Simulation summary

Q: What does GGA-PBEsol give for NbTaAsP in #44?
A: The longest P–neighbour distance in the first coordination sphere is 2.547 Å.

Q: What does GGA-PBEsol give for AlGa₅P₆ in #6 (-3% biaxial strain in the (001) plane)?
A: The longest P–neighbour distance in the first coordination sphere is 2.357 Å and the (001) out-of-plane strain is 1.506 %.

Q: What does GGA-PBE give for ordered Ta₀.₅Nb₀.₅P in #44?
A: The longest P–neighbour distance in the first coordination sphere is 2.546 Å.

Q: What does GGA-PBE give for ordered GaP₀.₈₇₅Sb₀.₁₂₅ in #8 (+4.5% uniaxial strain along [010])?
A: The longest P–neighbour distance in the first coordination sphere is 2.467 Å and the ⟨ε⊥⟩ is -0.921 %.